Within HSE06, tetragonal MnAl$_{4}$ in I4/m is found to have a calculated energy band gap of 0.0 eV.
Within OFR2, monoclinic IrSnTe$_{4}$ in P2/m (remark: doubtful: it includes the strain energy of another functional's geometry) is found to have a heat of formation of -0.3 eV atom⁻¹.
rhombohedral Zn$_{3}$Al$_{2}$S$_{5}$Se in R3 (+3% equibiaxial strain in (0001)) was studied in HSE06, where its E$_{onset}$ (α = 10 μm⁻¹) equals 4.438 eV, its optical reflectance for 589 nm light equals 15.01 %, its n(589 nm) equals 2.265, its extinction coefficient κ (λ = 589 nm) equals 0.000, its n(193 nm) equals 2.788 and its extinction coefficient κ (λ = 193 nm) equals 1.534.
BaAl2TiO6 in P4/mmm was studied in r2SCAN (remark: doubtful), where its directionally averaged hole effective mass (harmonic mean) equals 1.891 m₀.
Within r2SCAN+D3(BJ), rhombohedral Nb$_{2}$GeSe$_{2}$ in R$\bar{3}$m (-3.6% [1$\bar{1}$00] uniaxial strain, lateral dimensions fixed) (remark: doubtful: the average over energy may be far from the value at the Fermi level itself, and can even change the other way) is found to have an electronic DOS in a window of about ±0.2 eV centered on the Fermi energy of 0.533 states/eV per atom.
An isolated sheet of ordered Sn$_{0.5}$Si$_{0.5}$SSe was studied in PBEsol, where its E$_{vac}$ − E$_{CBM}$ equals 5.5 eV.
Within LDA, orthorhombic W$_{2}$Co$_{3}$Ag$_{3}$ in Amm2 (remark: doubtful: it includes the strain energy of another functional's geometry) is found to have a heat of formation of 0.5 eV atom⁻¹.
Within HISS, rhombohedral CH$_{6}$F$_{6}$N$_{3}$P in R$\bar{3}$m is found to have a calculated minimum direct energy gap of 8.160 eV.